{"compound": "CaZnGe", "space_group": "P63/mmc, no. 194", "system": "neutral antisite zinc on the germanium sublattice, 24 atoms per supercell, pure elements as reference", "method": "HSE", "remark": "doubtful: it includes the strain energy of another functional's geometry", "E_f [eV]": 1.56}
{"compound": "La3Pd2Sn4", "space_group": "C2/m", "system": "(010) surface, 7.0 Å film", "method": "GGA-PBEsol", "E_surf [J m⁻²]": 1.10}
{"compound": "Mg2TaN3", "system": "(100) thin film, t_film ≈ 10 Å, surface ∥ parent {11-20}_hex, Ca replacing the outermost Mg", "method": "HSE", "IP [eV]": 3.47}
{"compound": "Sn2Si4C3Ge3", "space_group": "P1, no. 1", "system": "neutral missing carbon atom (next to 3 Si and 1 Sn), calculated in a cell of 24 atoms", "method": "r²SCAN+SOC", "density of electronic states g(E) within roughly 0.4 eV on either side of the Fermi level [states/eV per atom]": 0.134}
{"compound": "(110) RbK2P surface", "space_group": "Fm-3m, no. 225", "system": "film thickness 16.8 Å", "method": "HISS", "theoretical minimum direct energy gap [eV]": 0.993}
{"compound": "CrPd8", "space_group": "I4/mmm, no. 139", "method": "GGA-PBEsol", "remark": "not the ground state", "a [Å]": 8.189, "lattice parameter c [Å]": 3.844, "crystallographic density D_x [g/cm^3]": 11.64, "mean nearest-neighbor separation [Å]": 2.691, "shortest interatomic distance [Å]": 2.680}
{"compound": "Zr8C4O3", "space_group": "C2/m, no. 12", "system": "neutral missing carbon atom (site 1 of 3), 30 atoms per supercell, pure elements as reference", "method": "GAM", "remark": "doubtful: it includes the strain energy of another functional's geometry", "E_f [eV]": 1.57}
{"compound": "V4Fe5Al", "space_group": "P4/mmm", "method": "r²SCAN+rVV10", "remark": "doubtful", "total magnetic moment per atom [Bohr magnetons per atom]": 0.26}
{"compound": "Au3InSbBi", "space_group": "P21/m, no. 11", "method": "r²SCAN", "density of electronic states g(E) within roughly 0.4 eV on either side of the Fermi level [states/eV per atom]": 0.407}
{"compound": "HfMnIrRh", "space_group": "F-43m", "method": "MACE-MPA-0 (machine-learned potential)", "ΔH_f [eV per atom]": -0.68}
{"compound": "SrIr6SiAs3", "space_group": "P-6m2", "system": "neutral Ir-on-As antisite, 33-atom cell, from the pure elements", "method": "HSE", "remark": "doubtful: it includes the strain energy of another functional's geometry", "E_f [eV]": 2.53}
{"compound": "NiBiTe", "space_group": "Pmn21, no. 31", "method": "PBEsol+DMFT", "largest lasting magnetic moment of any d shell in the paramagnetic regime [μB]": 0.102, "max. instantaneous d moment [μB]": 0.984, "quasiparticle mass enhancement": 1.219}
{"compound": "Zr2Rh12AlGa", "space_group": "I4/mmm, no. 139", "method": "r²SCAN", "density of electronic states g(E) within roughly 0.4 eV on either side of the Fermi level [states/eV per atom]": 0.799, "enthalpy of mixing ΔH_mix from the P4/mmm end members ZrRh6Ga and ZrRh6Al [meV per atom]": -1.232}
{"compound": "ordered Ge0.875Si0.125", "space_group": "Pm, no. 6", "system": "neutral germanium self-interstitial, calculated in a cell of 64 atoms", "method": "SOGGA", "remark": "doubtful: the moment doesn't fit the electron count, so bands are partly filled on this k-mesh", "total magnetic moment per cell [μB]": 0.513, "largest on-site spin moment [μB]": 0.066}
{"compound": "Co2CuAl2", "space_group": "I4/mmm, no. 139", "system": "neutral antisite cobalt on the aluminum sublattice, 25 atoms per supercell, pure elements as reference", "method": "TM", "remark": "doubtful: it includes the strain energy of another functional's geometry", "E_f [eV]": 0.78}
{"compound": "MgLu2TiO6", "space_group": "P21/c", "system": "Sc substituting for Ti, 1 in 4", "method": "r²SCAN+rVV10", "substitutional energy [eV]": 2.39}
{"compound": "Ga8TeSe5S2", "space_group": "Pm", "system": "neutral S vacancy (site 2 of 2), 32-atom cell", "method": "optB88-vdW", "theoretical largest E_g near the Fermi energy [eV]": 0.336, "theoretical gap between the highest occupied and lowest unoccupied levels [eV]": 0.336}
{"compound": "Rb2KRhF6", "space_group": "Fm-3m", "system": "(110) surface, 12.6 Å film", "method": "vdW-DF3-opt1", "CBM depth below vacuum [eV]": 2.62}
{"compound": "D03 Fe3Ge", "system": "indium substituting for iron (next to 4 Fe and 4 Ge), 16.7% In doping", "method": "PBEsol+DMFT", "largest lasting magnetic moment of any d shell in the paramagnetic regime [μB]": 1.758, "max. instantaneous d moment [μB]": 2.298}
{"compound": "fluorite-type PtSn2", "space_group": "Fm-3m", "system": "V substituting for Sn, 1 in 16", "method": "r²SCAN", "remark": "doubtful", "substitutional energy [eV]": 0.15}
{"compound": "(110) CaAgGe2 surface", "space_group": "Pnma, no. 62", "system": "film thickness 9.2 Å", "method": "HSE", "work function φ [eV]": 4.05}
{"compound": "In7N6As", "space_group": "P1", "system": "neutral In vacancy (site 1 of 7), 28-atom cell, from the pure elements", "method": "LDA", "remark": "doubtful: it includes the strain energy of another functional's geometry", "E_f [eV]": 1.99}
{"compound": "TaTi2Sn2Se10", "space_group": "P3m1, no. 156", "system": "neutral missing tin atom (site 1 of 2), 45 atoms per supercell, pure elements as reference", "method": "r²SCAN+D3(BJ)", "E_f [eV]": 4.38}
{"compound": "BeAg2SnTe4", "space_group": "I-42m, no. 121", "method": "r²SCAN", "a [Å]": 6.087, "lattice parameter c [Å]": 13.10, "crystallographic density D_x [g/cm^3]": 5.841, "mean nearest-neighbor separation [Å]": 2.598, "shortest interatomic distance [Å]": 2.486}